Simulation summary

| Formula | Space group | System | Theory | Remark | Density of states within about 0.2 eV of the Fermi level [states/eV per atom] |
|---|---|---|---|---|---|
| Ti2Ge | P4/nmm, tetragonal | (100) face, thickness t = 11.0 Å | GGA-PBEsol | - | 1.266 |
| MgMo4Ir5 | P4/mmm | (110) surface, 7.8 Å film | DFT-LDA | doubtful | 0.913 |
| CaZnSn | P63mc | (10-10) surface, 16.0 Å film | HSE | - | 0.267 |
| LaZnAsN | P63mc, hexagonal | (11-20) face, thickness t = 4.0 Å | DFT-LDA | - | 0.934 |
| BaGa2Si2 | Cmcm | (100) surface, 6.4 Å film | DFT-LDA | - | 0.520 |
| HfTaCN | R-3m | (11-20) surface, 6.3 Å film | r²SCAN | - | 0.398 |
| Au3Zn | P-6m2, hexagonal | (11-20) face, thickness t = 4.4 Å | HSEsol | - | 0.292 |
| YPd2Ga | Pnma, orthorhombic | (001) face, thickness t = 8.3 Å | GGA-PBEsol | - | 0.510 |
| Zr5Ga3 | I4/mcm | (101) surface, 4.8 Å film | GGA-PBEsol | - | 1.079 |
| Rh2MoO6 | P42/mnm, tetragonal | (001) face, thickness t = 4.5 Å | r²SCAN | - | 0.419 |
| TaRh3 | - | (0001)-oriented slab, thickness ≈ 11 Å | HSE12s | - | 0.727 |
| Ir2O2F3 | - | (001) film, about 11 Å thick (on the ordered crystal's own axes) | GAM | doubtful: the cells may be in different spin or electronic states, so their differences needn't come from the stated change | 0.659 |
| Sc3HfC2Sb2 | P3m1 | (11-20) surface, 8.4 Å film | r²SCAN | - | 0.378 |
| Ag3Al | P-6m2, hexagonal | - | r2SCAN-L | - | 0.195 |
| Pd | Fm-3m, cubic | (111) face, thickness t = 4.5 Å | r²SCAN | - | 2.250 |
| Y2SbTe | P4/mmm | (110) surface, 18.3 Å film | HISS+SOC | doubtful | 0.294 |